First-principles data

formula  system  method  remark  result
amorphous Ga-Zn oxide (Ga:Zn = 5:1)  Ga atom (bonded to 4 O and 1 H; to 5 O without the defect; 1.78 Å from the defect) at an O vacancy holding one H (charge +1; as H on metal; the missing O was bonded to 3 Ga; nearest metals Ga at 1.8 Å, Ga at 1.8 Å, Ga at 2.0 Å, Zn at 2.9 Å and Ga at 3.0 Å)  HSE06 on r²SCAN geometries  such values missed their lab check; a learned potential made the glass  ⁷¹Ga quadrupolar coupling constant C_Q 25.4 MHz
Ga-Zn-O in the amorphous phase (Ga:Zn at. ratio 2:1)  Ga atom (bonded to 4 O; 2.96 Å from the defect) at an O vacancy holding one H (charge +1; as H on metal; the missing O was bonded to 3 Ga; nearest metals Ga at 1.7 Å, Ga at 2.1 Å, Ga at 3.0 Å, Ga at 3.0 Å and Zn at 3.1 Å)  DFT (r2SCAN)  such values missed their lab check; a learned potential made the glass  ⁷¹Ga quadrupolar coupling constant C_Q 26.2 MHz; asymmetry parameter η of the electric field gradient tensor 0.50
amorphous Ga2O3  Ga atom (bonded to 4 O; 3.55 Å from the defect) at an O vacancy (charge 0; the missing O was bonded to 3 Ga; nearest metals Ga at 1.4 Å, Ga at 1.7 Å, Ga at 2.3 Å, Ga at 3.3 Å and Ga at 3.4 Å)  DFT (r2SCAN)  such values missed their lab check; a learned potential made the glass; includes a lasting rearrangement of the glass  ⁷¹Ga quadrupolar coupling constant C_Q -17.1 MHz; asymmetry parameter η of the electric field gradient tensor 0.74
amorphous In-Ga oxide (In:Ga = 1:5)  Ga atom (bonded to 5 O; to 6 O without the defect; 2.77 Å from the defect) at an O vacancy holding two H (charge +2; as one H on metal and a hydroxyl; the missing O was bonded to 3 Ga; nearest metals Ga at 1.9 Å, Ga at 1.9 Å, Ga at 3.1 Å, Ga at 3.8 Å and Ga at 3.9 Å)  LAK on r²SCAN geometries  such values missed their lab check; a learned potential made the glass  ⁷¹Ga quadrupolar coupling constant C_Q -15.8 MHz
amorphous In-Ga-Zn oxide (In:Ga:Zn = 1:4:1)  Ga atom (bonded to 4 O at 1.81 to 1.87 Å), defect-free, quenched sample 4  r²SCAN with semicore states  such values missed their lab check; a learned potential made the glass; the sign means little, as η is near 1  ⁷¹Ga quadrupolar coupling constant C_Q -15.3 MHz
Ga-Zn-O in the amorphous phase (Ga:Zn at. ratio 1:1)  Ga atom (bonded to 4 O; 3.30 Å from the defect) at an O vacancy holding two H (charge 0; as two H on metals; the missing O was bonded to 2 Ga and 1 Zn; nearest metals Ga at 1.8 Å, Ga at 2.1 Å, Zn at 2.1 Å, Ga at 3.5 Å and Zn at 3.7 Å)  DFT (r2SCAN)  such values missed their lab check; a learned potential made the glass  ⁷¹Ga quadrupolar coupling constant C_Q 23.1 MHz; asymmetry parameter η of the electric field gradient tensor 0.47
In-Ga-O in the amorphous phase (In:Ga at. ratio 1:2)  Ga atom (bonded to 4 O; 3.03 Å from the defect) at an O vacancy (charge 0; the missing O was bonded to 2 In and 1 Ga; nearest metals In at 1.6 Å, Ga at 1.8 Å, In at 2.7 Å, Ga at 3.0 Å and Ga at 3.3 Å)  DFT (r2SCAN)  such values missed their lab check; a learned potential made the glass  ⁷¹Ga quadrupolar coupling constant C_Q 24.1 MHz; asymmetry parameter η of the electric field gradient tensor 0.39